First-principles data

PbCd3S4 (Pm), +0.75% biaxial strain in the (001) plane
functional: PET-OMat-S+D3(BJ) (machine-learned potential)
energy relative to the unstrained cell: 0.534 meV/atom
mean in-plane stress, positive in tension: 0.431 GPa

ScZrBi (I4/mmm)
functional: DFT (LDA)
density of states within about 0.2 eV of the Fermi level: 1.098 states/eV per atom

CrMo3C2N2 (P-6m2)
functional: RPA@r²SCAN
formation energy: -0.3 eV/atom

TiNBr (R-3m)
functional: DFT (LDA)
bulk modulus: 59 GPa

MnFe5Co6 (Cmmm)
functional: PET-OMat-S (machine-learned potential)
formation energy: 0.1 eV/atom

CaCu2Te2 (P-3m1)
functional: DFT (PBEsol)
volume: 23 Å³/atom

MnPd4 (P-1), +0.5% uniaxial strain along [010]
functional: PET-OMat-S (machine-learned potential)
volume: 15 Å³/atom

TaW3S4Se4 (Imm2)
functional: r²SCAN+D3(BJ)
lattice constant a: 3.273 Å
lattice constant b: 25.41 Å
lattice constant c: 5.664 Å
density: 8.296 g/cm³
mean distance to the nearest neighbour: 2.456 Å
shortest distance from S to its first shell of neighbours: 2.409 Å